{"compound": "triclinic Pb4Cd4KCs7", "space_group": "P1", "system": "far configuration", "method": "HSE", "minimum distance between the two potassium atoms [angstrom]": 5.985}